{"compound": "K3La2AcSe6", "space_group": "C2/m", "method": "r2SCAN+rVV10", "number of electrons in occupied 3p states per K atom": 6.0, "occupied K 3p band centre relative to the VBM [eV]": -12.71, "number of electrons in occupied 5d states per La atom": 1.7, "number of electrons in occupied 4f states per La atom": 0.2, "occupied La 4f band centre relative to the VBM [eV]": -0.54, "number of electrons in occupied 6d states per Ac atom": 1.8}
{"compound": "Pd3HgH", "space_group": "Pm-3m", "method": "r2SCAN", "number of electrons in occupied 4d states per Pd atom": 9.5, "centre of gravity of the occupied Pd 4d states with respect to the Fermi energy [eV]": -2.22, "number of electrons in occupied 5d states per Hg atom": 9.9, "centre of gravity of the occupied Hg 5d states with respect to the Fermi energy [eV]": -7.15, "number of electrons in occupied 1s states per H atom": 1.1, "centre of gravity of the occupied H 1s states with respect to the Fermi energy [eV]": -6.95}
{"compound": "C10H8Cl2CuN2", "space_group": "P-1", "method": "r2SCAN+rVV10", "heat of formation [eV atom⁻¹]": -0.12}
{"compound": "Sc6Rh5Si", "space_group": "Cmmm", "method": "r2SCAN", "reflectivity at 450 nm [%]": 31, "reflectivity at 550 nm [%]": 38, "reflectivity at 633 nm [%]": 53, "reflectivity at 650 nm [%]": 56}
{"compound": "MnTiVSe4", "space_group": "Cm", "method": "HSE06", "calculated minimum vertical gap between the valence and conduction bands [eV]": 1.04}
{"compound": "Ba2AlSe4", "space_group": "P2_1/c", "method": "r2SCAN+rVV10", "first-neighbor distance r(Al–Se) [angstrom]": 2.33, "closest Se–Se contact distance [angstrom]": 2.39, "first-neighbor distance r(Ba–Se) [angstrom]": 3.23}
{"compound": "Co2Zn3Si", "space_group": "Fd-3m", "method": "r2SCAN", "maximum integrated spin magnetization within an atomic sphere [μ_B]": 0.62}
{"compound": "NiCo5Te12", "space_group": "C2/m", "method": "r2SCAN+rVV10", "average Ni Bader charge [e]": 0.04, "average Co Bader charge [e]": 0.09, "average Te Bader charge [e]": -0.04}